[DFT-r2SCAN] trigonal Mg2 O3 Zn1 [P-3m1], [0001] axis strained uniaxially by -1.6%: unit cell dimension a = 3.001 angstrom, unit-cell parameter c = 7.189 angstrom, density ρ = 4.796 g/cm3, average nearest-neighbor distance ⟨dNN⟩ = 2.098 angstrom, shortest O–neighbor distance in the first coordination shell = 2.089 angstrom, longest O bond length in the first coordination shell = 2.127 angstrom
[rev-vdW-DF2] orthorhombic C2 Pb1 Si1 [Pmm2], under an applied pressure of 1.5 GPa: unit cell dimension a = 2.676 angstrom, lattice parameter b = 3.125 angstrom, unit-cell parameter c = 7.339 angstrom, density ρ = 7.014 g/cm3, average nearest-neighbor distance ⟨dNN⟩ = 1.898 angstrom, shortest C–neighbor distance in the first coordination shell = 1.504 angstrom